LDA on r²SCAN+rVV10 geometries predicts that a shorted capacitor of wurtzite AlN (0001) between Ni-ended NiSi2(001) electrodes (8 cation planes thick, fluorite-type NiSi2 strained to fit the film, abrupt single-domain model) (remark: the same calculation in HSE06 missed its lab check; an electrode reconstructed) has an electron barrier (interface that the polarization points away from) of 2.55 eV, an electron barrier (interface that the polarization points toward) of 1.85 eV, a hole barrier (interface that the polarization points away from) of 1.75 eV and a hole barrier (interface that the polarization points toward) of 2.45 eV.